DFT results

Crystal, Space group, Functional, Remark, Result
cubic MnRhTe, "F-43m, cubic", optB88-vdW, without LO-TO splitting, highest-frequency Γ mode without LO–TO splitting 189 cm⁻¹
ZrRu2Ge, P4/mmm, MS2, -, calculated band gap 0.00 eV